Simulation summary

compound & space group & case & method & remark & result \\
\hline
Ru(0001) with a quarter monolayer of atomic oxygen adsorbed at hcp hollows in a (2×2) arrangement & - & C atom (bonded to 3 H and Pt, and to Ru of the surface) of intact adsorbed Pt(MeCp)Me3, adsorbate coverage of 0.99 per nm² & RPBE ΔSCF on r²SCAN+rVV10 geometries & not checked against measurements; partly dissociated, with a bond stretched by over 18% & core-level C 1s binding-energy shift (relative to C bonded to 3 H and Pt in gaseous Pt(MeCp)Me3, after adding the adsorbate-free surface's work function) -0.93 eV \\
individual N atom on the (100) surface of Ag & - & - & transition-state theory on r²SCAN+rVV10 & this method missed its lab check on barriers & rate per path of hopping in the easiest direction (25 °C) 1.1e-05 s⁻¹; rate per path of hopping in the easiest direction (100 °C) 0.039 s⁻¹; rate per path of hopping in the easiest direction (250 °C) 440 s⁻¹; rate per path of hopping in the easiest direction (400 °C) 78000 s⁻¹ \\
TS geometry for migration of atomic boron into the CoAl(110) surface terminated by both Al and Co & - & 1.5 boron atoms nm⁻², on the path linking the energetically preferred shallow (≤ 2.15 Å) and deeper (2.15–4.3 Å) subsurface positions & rev-vdW-DF2 & - & height of B above the clean surface's top atoms -2.92 Å; distance from B to the nearest Co 1.81 Å; distance from B to the nearest Al 2.00 Å; Bader charge of B -1.01 e \\
MoP & P-6m2 & Sc migration by the vacancy mechanism, on Mo's site, paired with a vacancy of Mo & optB86b-vdW on r²SCAN geometries & not checked against measurements; a structure wasn't relaxed in its final electronic state; activation energies built on it missed their lab check & migration barrier (within the (001) plane) 3.95 eV; upper bound on the migration barrier (in all three dimensions) 5.42 eV; top of the highest hop in which the guest moves (above the lowest guest-vacancy pair) 2.16 eV \\